Calculated properties

1. Pb$_2$HfTiO$_6$ (P4/mmm): LAK energy of formation -2.78 eV/atom
2. thallium(III) arsenate (I$\bar{4}$): DFT (LDA) (remark: doubtful: it relaxed to a cell whose proportions differ from the given one's by over 8%) energy of formation -1.00 eV/atom
3. cubic barium plumbate: DFT (LDA) (remark: doubtful: it includes the strain energy of another functional's geometry) energy of formation -1.97 eV/atom
4. Mg$_2$SnSiO$_6$ (R3): DFT (PBE) energy of formation -2.24 eV/atom
5. CsCl-type thallium(I) bromide (Pm$\bar{3}$m): SCAN (remark: doubtful: it includes the strain energy of another functional's geometry) energy of formation -1.00 eV/atom; vs measured: formation enthalpy -0.9 eV/atom (298 K)
6. NbPtSSe$_3$ (P3m1): PBEsol+D3(BJ)-ATM energy of formation -0.64 eV/atom
7. InGaSb$_2$ (Cm): DFT (LDA) energy of formation -0.10 eV/atom
8. SnPbSSe (R3m): SCAN energy of formation -0.47 eV/atom